Simulation summary

crystal	symmetry	method	hole DOS mass [m_e]	closest approach in energy of the next band to the lowest conduction band in the vicinity of the CBM [eV]	minimum directional electron effective mass [m_e]	largest principal value of the conduction-band effective mass tensor [m_e]	energy separation to the next conduction band at the CBM [eV]	minimum splitting between the top two valence bands near the VBM [eV]
monoclinic ordered Hg₀.₇₅Cd₁.₂₅AsBr	P2/m	r²SCAN+rVV10	0.84	1.02	0.11	0.31	1.17	0.15